- As1 Bi2 N1 Sr6 (Fm-3m, no. 225): r2SCAN+rVV10 formation energy -1.1 eV per atom